Calculated properties

At the LDA level, Ga replacing Al (site 1 of 6) in Al$_6$CuNi$_3$ in #156 (Ga doping level: 16.7%) shows a DOS near E$_F$ (about ±0.4 eV) of 0.221 states/eV per atom.